Computed values

r2SCAN on r2SCAN+rVV10 geometries run on OH-terminated m-HfO2(-111) (terminal OH: 2.3 nm⁻², bridging OH: 2.3 nm⁻²), O atom (bonded to P, and to Hf of the surface) of intact adsorbed BuPO3H2, surface coverage 0.76 nm⁻² (remark: at best metastable, as a reacted form is lower) finished: ground-state Bader charge of O = -1.50 e, q_Bader(O) with the core hole (hole charge included) = -0.86 e, gain in QTAIM electron population of the adsorbate due to the core hole (exaggerates the charge transfer) = 0.17
r2SCAN on r2SCAN+rVV10 geometries run on α-cristobalite SiO2(101) with 4.9 single silanols per nm², surface O atom (bonded to Si, and to Sn of the adsorbate; 0.4 Å below the adsorbate-free surface's top heavy atom) beside the adsorbed product of the step O-Sn(NMe2)3* + H2O → O-Sn(NMe2)2(OH)* + HNMe2 (earlier: Sn(NMe2)4 binds at O-H and loses NMe2 as HNMe2), coverage 0.61 per nm² (remark: the product may have lower forms) finished: ground-state Bader charge of O = -1.49 e, q_Bader(O) with the core hole (hole charge included) = -0.85 e
r2SCAN meta-GGA run on ZnGaInO4 in P2/m, #10, W incorporated on the Ga sublattice (WGa), Ga and Zn ordered in rows, charge +3, atom: O with 1 W at 1.79 Å and 2 Zn at 2.11 Å, 1.8 Å from the defect finished: ground-state Bader charge of O = -1.10 e, shift in the QTAIM atomic charge of O from its value in the defect-free crystal = 0.20 e
r2SCAN meta-GGA run on alpha-Al2O3 in R-3c, #167, Pt incorporated on the Al sublattice (PtAl), defect charge of +1 finished: 6-atom average of the O net atomic charge (Bader) at 2.0 Å from the defect center = -1.39 e, Bader partial charge q on one aluminum atom lying 2.7 Å from the defect center = 2.51 e, 3-atom average of the Al net atomic charge (Bader) at 2.9 Å from the defect center = 2.51 e, 3-atom average of the O net atomic charge (Bader) at 3.2 Å from the defect center = -1.67 e, 2-atom average of the Al net atomic charge (Bader) at 3.3 Å from the defect center = 2.51 e
r2SCAN meta-GGA run on monoclinic ZrO2 in P21/c, #14, H–C complex (H(i)–C(O)), q = +1, 3-fold coordinated O site, host O–Zr bond lengths 2.05–2.16 Å finished: Bader partial charge q on one oxygen atom lying 1.9 Å from the defect center = -1.20 e, Bader charge of one Zr atom 2.3 Å from the defect center (lower value of the 2 types at that distance) = 2.50 e, Zr QTAIM charge (single atom, 2.3 Å from the defect centre, higher-valued of 2 site types there) = 2.57 e, Bader partial charge q on one oxygen atom lying 2.6 Å from the defect center = -1.29 e, Bader partial charge q on one oxygen atom lying 2.7 Å from the defect center = -1.37 e, 2-atom average of the O net atomic charge (Bader) at 2.8 Å from the defect center = -1.36 e
r2SCAN meta-GGA run on HfZrO4 in Pc, Ga on Hf's site next to Si on Hf's site, polar orthorhombic phase, Hf and Zr in alternate (001) planes, charge -1 finished: Bader partial charge q on one oxygen atom lying 4.3 Å from the defect center = -1.29 e, Bader partial charge q on one oxygen atom lying 4.7 Å from the defect center = -1.26 e, Bader partial charge q on one hafnium atom lying 5.9 Å from the defect center = 2.66 e
r2SCAN on r2SCAN+rVV10 geometries run on (111) surface of iridium with 25% of its fcc hollows occupied by oxygen in a 2×2 superstructure, O atom (bonded to Ru) of intact adsorbed RuO4, surface coverage 0.98 nm⁻² (remark: a bond of the surface opens) finished: ground-state Bader charge of O = -0.58 e, q_Bader(O) with the core hole (hole charge included) = -0.49 e, gain in QTAIM electron population of the adsorbate due to the core hole (exaggerates the charge transfer) = 0.95
r2SCAN meta-GGA run on c-In2O3, O–Hf complex (O(i)–Hf(In)), charge +1, on the In site with 6 O at 2.13 to 2.23 Å, atom: O with 1 O at 1.48 Å, 1 Hf at 2.08 Å and 1 In at 2.13 Å, part of the defect finished: ground-state Bader charge of O = -0.68 e, shift in the QTAIM atomic charge of O from its value in the defect-free crystal = 0.61 e